TiNbN2 (space group P4/nmm) | GGA-PBEsol | density of states N(E) averaged over approximately EF ± 0.2 eV: 0.434 states/eV per atom | Hill-averaged shear modulus GH: 177.1 GPa | E_VRH: 447.9 GPa | stiffness matrix element C11: 553.4 GPa | stiffness matrix element C12: 263.9 GPa | stiffness matrix element C13: 136.3 GPa
TiSi3C4 (space group P-4m2) | GFN1-xTB (tight binding) (remark: doubtful) | effective mass of electrons: 5.30 mₑ